Relaxed structures from a DFT study of Hf(MeCp)2Me(OMe) adsorbed on α-cristobalite SiO2(101) with 2.4 OSiMe3 and 2.4 OH per nm²

They can include metastable forms and reference structures, such as a clean host or a free molecule. Learned potentials proposed many of the starting structures, and made any amorphous part.

A slab (C26H68HfO65Si36), relaxed in r2SCAN+rVV10 with the first 40 atoms held:
196
Lattice="12.8567 0 0 -2.0524 12.6918 0 0 0 36" pbc="T T F"
H 7.08 2.814 5
H 3.353 5.987 5
H -0.375 9.16 5
H 8.755 12.333 5
H 1.73 0.184 5.474
H 10.859 3.357 5.474
H 7.132 6.53 5.474
H 3.405 9.703 5.474
O 5.86 1.102 6.332
O 2.133 4.275 6.332
O 11.262 7.448 6.332
O 7.535 10.621 6.332
Si 6.589 2.542 6.355
Si 2.862 5.715 6.355
Si -0.866 8.888 6.355
Si 8.264 12.061 6.355
Si 2.254 0.294 6.843
O 9.267 0.518 6.773
Si 11.383 3.467 6.843
O 5.539 3.691 6.773
Si 7.656 6.64 6.843
O 1.812 6.864 6.773
Si 3.929 9.813 6.843
O 10.941 10.037 6.773
O 0 2.816 6.898
O 9.129 5.989 6.898
O 5.402 9.162 6.898
O 1.675 12.335 6.898
Si 5.232 0.017 7.345
O 2.383 1.84 7.29
Si 1.505 3.19 7.345
O 11.512 5.013 7.29
Si 10.634 6.363 7.345
O 7.785 8.186 7.29
Si 6.907 9.536 7.345
O 4.058 11.358 7.29
O 7.806 2.577 7.414
O 4.078 5.75 7.414
O 0.351 8.923 7.414
O 9.48 12.096 7.414
Si 9.105 1.724 7.831
Si 5.377 4.892 7.846
Si 1.648 8.068 7.84
O 10.411 2.673 7.866
O 6.681 5.846 7.866
O 2.957 9.015 7.865
Si 10.778 11.234 7.855
O -0.774 12.19 7.865
O 5.283 0.633 8.837
O 10.675 7.007 8.825
O 1.527 3.797 8.852
O 6.914 10.147 8.851
O 8.891 1.119 9.302
O 5.184 4.294 9.332
O 1.431 7.482 9.325
O 10.584 10.641 9.345
O 9.607 5.071 10.201
O 2.117 11.393 10.217
Si 4.833 0.173 10.316
O 0.49 1.881 10.299
Si 10.247 6.553 10.313
O 5.873 8.222 10.281
Si 1.127 3.364 10.358
Si 6.502 9.709 10.353
O 11.101 0.57 10.67
Si 9.605 1.163 10.743
O 7.38 3.768 10.735
O 3.628 6.927 10.68
Si 5.866 4.317 10.797
Si 2.132 7.519 10.776
O -0.112 10.083 10.778
Si -1.618 10.662 10.827
O 3.72 1.198 10.879
O 9.139 7.567 10.903
O 0.025 4.373 10.98
O 5.396 10.709 10.986
Si 8.884 4.07 11.25
O 6.095 0.216 11.318
Si 12.561 0.876 11.298
O 9.697 2.675 11.317
O 2.417 3.417 11.33
O 11.533 6.592 11.282
Si 5.097 7.217 11.287
O 7.78 9.764 11.331
Si 1.387 10.415 11.289
O 5.906 5.823 11.396
O 2.209 9.024 11.374
O -1.541 12.175 11.407
O 8.717 0.248 11.713
Si 3.644 2.494 11.841
O 5.006 3.361 11.766
O 1.271 6.592 11.765
O 10.349 9.747 11.813
Si -0.091 5.727 11.863
Si 9 8.856 11.879
Si 5.312 12.07 11.864
O 8.943 4.679 12.75
O 12.478 1.478 12.803
O 5.037 7.811 12.796
O 1.424 11.067 12.774
H 12.097 2.353 12.924
H 8.452 5.485 12.94
H 4.644 8.679 12.931
H 1.086 11.961 12.892
O 3.417 1.981 13.349
O -0.322 5.379 13.414
O 8.72 8.352 13.37
O 5.163 11.772 13.439
H 7.824 2.255 13.513
H -0.145 8.522 13.546
H 10.085 0.277 13.914
H 6.164 1.839 13.936
H 11.046 8.037 13.867
H 3.904 4.99 14.053
H 6.758 6.077 14.191
H 6.374 9.882 14.238
C 7.197 1.813 14.29
C -0.807 8.065 14.289
H 0.984 3.641 14.368
H 2.2 6.837 14.423
H 5.287 4.042 14.599
Si 7.735 0.071 14.69
H 10.979 11.003 14.712
Si 3.236 2.716 14.835
C 4.243 4.283 14.814
Si -0.197 6.373 14.756
H -0.516 12.124 14.815
C 9.589 0.018 14.85
Si 8.019 8.111 14.855
H 0.898 2.018 15.047
H 8.277 5.611 15.004
C 7.462 6.338 14.987
C 1.42 2.976 15.114
C 6.546 9.224 15.089
H 7.272 2.46 15.169
H -0.835 8.73 15.156
H 7.912 11.737 15.173
C 1.586 6.511 15.268
H 5.636 8.642 15.25
H 1.081 9.659 15.361
C -1.388 11.739 15.362
H 10.772 12.572 15.518
H 9.898 0.755 15.597
H 1.991 5.57 15.635
H 2.817 9.767 15.649
H 1.84 11.224 15.563
H 10.586 5.464 15.743
H 4.21 4.797 15.777
H 6.914 6.225 15.927
C 1.846 10.194 15.919
H 4.949 1.376 16.027
H 6.704 9.851 15.968
C 3.884 1.572 16.148
H 1.232 3.404 16.102
C 11.624 5.558 16.069
H 1.704 7.253 16.06
H 9.658 9.502 16.114
H 3.79 12.108 16.128
H 3.352 0.617 16.159
H 10.094 7.8 16.203
C 9.252 8.49 16.188
H 11.996 4.552 16.277
C 4.869 12.18 16.256
O -1.002 11.151 16.564
H 5.222 11.201 16.577
H 11.634 6.118 17.008
H 7.117 0.199 17.064
H 3.742 2.035 17.129
H 11.414 1.022 17.243
H 8.753 8.413 17.158
H 1.202 1.396 17.419
C 1.619 10.11 17.39
H 9.221 11.977 17.496
H 0.471 8.222 17.629
C 11.422 0.242 18.004
C 0.956 9.074 18.083
H 2.552 11.981 18.154
C 1.052 0.89 18.361
Hf -0.484 11.12 18.431
C 2.018 11.065 18.361
H 10.996 8.653 18.625
H 10.563 0.401 18.66
C 12.7 0.281 18.776
H 9.835 9.945 18.927
C 10.855 9.607 19.143
H 3.047 1.04 19.344
C 2.028 0.688 19.366
C 0.996 9.353 19.475
C 1.668 10.574 19.648
C -1.971 12.394 20.044
H 10.904 9.403 20.217
H 0.567 8.742 20.254
C -0.632 12.647 20.414
H 1.862 11.069 20.587
H 10.161 11.847 20.628
H -0.161 12.341 21.335

A slab (C26H68HfO65Si36), relaxed in r2SCAN+rVV10 with the first 40 atoms held:
196
Lattice="12.8567 0 0 -2.0524 12.6918 0 0 0 36" pbc="T T F"
H 7.08 2.814 5
H 3.353 5.987 5
H -0.375 9.16 5
H 8.755 12.333 5
H 1.73 0.184 5.474
H 10.859 3.357 5.474
H 7.132 6.53 5.474
H 3.405 9.703 5.474
O 5.86 1.102 6.332
O 2.133 4.275 6.332
O 11.262 7.448 6.332
O 7.535 10.621 6.332
Si 6.589 2.542 6.355
Si 2.862 5.715 6.355
Si -0.866 8.888 6.355
Si 8.264 12.061 6.355
Si 2.254 0.294 6.843
O 9.267 0.518 6.773
Si 11.383 3.467 6.843
O 5.539 3.691 6.773
Si 7.656 6.64 6.843
O 1.812 6.864 6.773
Si 3.929 9.813 6.843
O 10.941 10.037 6.773
O 0 2.816 6.898
O 9.129 5.989 6.898
O 5.402 9.162 6.898
O 1.675 12.335 6.898
Si 5.232 0.017 7.345
O 2.383 1.84 7.29
Si 1.505 3.19 7.345
O 11.512 5.013 7.29
Si 10.634 6.363 7.345
O 7.785 8.186 7.29
Si 6.907 9.536 7.345
O 4.058 11.358 7.29
O 7.806 2.577 7.414
O 4.078 5.75 7.414
O 0.351 8.923 7.414
O 9.48 12.096 7.414
Si 9.105 1.724 7.831
Si 5.377 4.892 7.846
Si 1.648 8.068 7.841
O 10.411 2.672 7.866
O 6.681 5.845 7.866
O 2.957 9.015 7.865
Si 10.778 11.234 7.855
O -0.774 12.189 7.865
O 5.283 0.629 8.838
O 10.673 7.004 8.827
O 1.535 3.793 8.852
O 6.914 10.145 8.852
O 8.886 1.12 9.302
O 5.182 4.294 9.332
O 1.428 7.484 9.325
O 10.582 10.641 9.346
O 9.595 5.066 10.195
O 2.119 11.389 10.225
Si 4.832 0.17 10.317
O 0.49 1.87 10.29
Si 10.239 6.547 10.312
O 5.863 8.221 10.28
Si 1.123 3.355 10.354
Si 6.497 9.706 10.352
O 11.096 0.569 10.662
Si 9.601 1.162 10.743
O 7.371 3.764 10.744
O 3.619 6.924 10.686
Si 5.858 4.317 10.8
Si 2.122 7.515 10.781
O -0.116 10.086 10.782
Si -1.624 10.66 10.83
O 3.718 1.197 10.873
O 9.131 7.561 10.9
O 0.015 4.366 10.958
O 5.392 10.71 10.982
Si 8.877 4.067 11.25
O 6.094 0.218 11.319
Si 12.554 0.874 11.294
O 9.691 2.673 11.318
O 2.404 3.408 11.338
O 11.52 6.58 11.286
Si 5.089 7.217 11.289
O 7.773 9.757 11.335
Si 1.383 10.414 11.296
O 5.899 5.824 11.398
O 2.196 9.018 11.385
O -1.554 12.17 11.415
O 8.717 0.245 11.716
Si 3.637 2.488 11.842
O 4.994 3.364 11.769
O 1.257 6.583 11.763
O 10.344 9.738 11.812
Si -0.1 5.71 11.854
Si 8.994 8.848 11.879
Si 5.31 12.069 11.863
O 8.943 4.681 12.747
O 12.467 1.486 12.795
O 5.031 7.814 12.797
O 1.42 11.068 12.78
H 12.092 2.364 12.911
H 8.444 5.481 12.938
H 4.63 8.679 12.93
H 1.095 11.967 12.893
O 3.415 1.961 13.345
O -0.328 5.333 13.399
O 8.716 8.343 13.37
O 5.161 11.763 13.436
H 7.821 2.243 13.539
H -0.174 8.468 13.559
H 6.155 1.827 13.937
H 11.02 7.971 13.873
H 10.071 0.305 13.951
H 3.884 4.955 14.088
H 6.722 6.07 14.159
H 6.366 9.864 14.227
C 7.183 1.797 14.305
C -0.835 8.004 14.298
H 0.964 3.574 14.392
H 2.174 6.779 14.446
H 5.27 4.011 14.633
Si 7.717 0.053 14.699
H 10.949 10.93 14.718
Si 3.229 2.669 14.843
C 4.224 4.243 14.845
Si -0.223 6.31 14.755
Si 8.003 8.088 14.848
H -0.526 12.023 14.84
C 9.571 0.009 14.875
H 0.899 1.94 15.044
H 8.228 5.585 14.985
C 7.422 6.321 14.961
C 1.41 2.903 15.127
C 6.548 9.222 15.088
H 7.247 2.439 15.188
H -0.871 8.665 15.168
H 7.9 11.72 15.166
C 1.557 6.433 15.28
H 5.635 8.653 15.277
H 1.077 9.527 15.342
C -1.403 11.643 15.382
H 9.869 0.721 15.649
H 1.954 5.478 15.618
H 1.82 11.093 15.59
H 10.772 12.484 15.559
H 10.55 5.388 15.705
H 2.808 9.643 15.657
H 4.183 4.749 15.812
H 6.867 6.213 15.897
C 1.829 10.055 15.922
H 4.961 1.352 16.028
C 11.585 5.474 16.045
H 6.729 9.864 15.95
H 3.388 0.54 16.12
C 3.889 1.512 16.138
H 1.216 3.311 16.123
H 1.68 7.149 16.095
H 9.655 9.434 16.142
H 3.757 12.051 16.097
H 11.954 4.464 16.238
H 10.062 7.724 16.21
C 9.232 8.428 16.196
C 4.833 12.138 16.247
O -1.023 11.022 16.57
H 5.196 11.161 16.564
H 11.585 6.017 16.993
H 7.055 0.15 17.066
H 3.72 1.949 17.126
H 8.72 8.346 17.159
H 11.366 0.975 17.365
H 1.215 1.248 17.392
C 1.583 9.935 17.388
H 9.256 11.912 17.484
H 0.364 8.085 17.57
C 0.879 8.905 18.048
C 11.431 0.14 18.063
H 2.578 11.748 18.204
C 1.081 0.757 18.345
C 2.008 10.849 18.386
Hf -0.495 10.981 18.436
H 10.91 8.56 18.653
H 10.589 0.208 18.753
C 12.731 0.175 18.799
H 9.791 9.889 18.954
C 10.801 9.521 19.166
C 2.081 0.551 19.325
H 3.105 0.886 19.271
C 0.918 9.146 19.448
C 1.63 10.339 19.657
C -1.916 12.302 20.07
H 0.464 8.53 20.207
H 10.849 9.32 20.241
C -0.563 12.536 20.4
H 1.836 10.8 20.61
H 10.222 11.777 20.68
H -0.073 12.237 21.313
